First-principles data

When rhombohedral SrNiCuSi in No. 160 is calculated with DFT (r2SCAN), the electronic density of states near the Fermi level (within about 0.2 eV) is 0.424 states/eV per atom and the Fermi-surface average of vF is 5.858 10⁵ m/s. When cubic Co3BSn in No. 221 (+1.5% shear, axes [001] and [110]) is calculated with LAK, the electronic density of states near the Fermi level (within about 0.2 eV) is 0.745 states/eV per atom, the E(ε) − E(0) is 0.484 meV/atom and the σ_shear is 0.914 GPa. When orthorhombic CoPd in No. 51 ((001)-plane biaxial strain: +3%) is calculated with rMS-RPBEl, the electronic density of states near the Fermi level (within about 0.2 eV) is 0.788 states/eV per atom, the Fermi-surface average of vF is 3.357 10⁵ m/s, the spin polarisation of the electronic states near the Fermi level is -64.34 % and the maximum local spin moment is 2.100 μ_B. Experimentally, unstrained CoPd (phase not stated) has an ordered moment of 1.97 μB (for Co, neutron diffraction). When orthorhombic Cu2SnC2 in No. 44 is calculated with rev-vdW-DF2, the electronic density of states near the Fermi level (within about 0.2 eV) is 0.346 states/eV per atom. We ran DFT (PBEsol) on Si2CSn in Pmm2 (at 3 GPa) (remark: doubtful: the average over energy may be far from the value at the Fermi level itself, and can even change the other way) and found that its electronic density of states near the Fermi level (within about 0.2 eV) is 0.405 states/eV per atom. When orthorhombic Cu6In2SnSb in No. 25 is calculated with optB86b-vdW, the electronic density of states near the Fermi level (within about 0.2 eV) is 0.315 states/eV per atom. When Sn2ZrS3Te3 in P3m1 (+1.6% uniaxial strain along [11-20]) is calculated with mTASK, the electronic density of states near the Fermi level (within about 0.2 eV) is 0.148 states/eV per atom. When rhombohedral Ni2MnTaO6 in No. 146 is calculated with DFT (PBEsol), the electronic density of states near the Fermi level (within about 0.2 eV) is 0.352 states/eV per atom, the spin polarisation of the electronic states near the Fermi level is 94.36 % and the maximum local spin moment is 3.229 μ_B. We ran PBEsol+SOC on tetragonal UPS in No. 139 (remark: doubtful) and found that its electronic density of states near the Fermi level (within about 0.2 eV) is 1.399 states/eV per atom, its maximum local spin moment is 0.841 μ_B and its largest magnitude of the atomic orbital moment μL is 1.142 μ_B. In experiments on UPS (ZrSiS type, P4/nmm), the ordered moment is 1.6 μB (for U). We ran r2SCAN+SOC on rhombohedral Nb2Cr3Ru in No. 166 and found that its electronic density of states near the Fermi level (within about 0.2 eV) is 1.382 states/eV per atom. When orthorhombic CsInTe in No. 63 is calculated with DFT (r2SCAN), the electronic density of states near the Fermi level (within about 0.2 eV) is 0.082 states/eV per atom. We ran DFT (LDA) on tetragonal CeLi2Au3 in No. 123 and found that its electronic density of states near the Fermi level (within about 0.2 eV) is 1.006 states/eV per atom.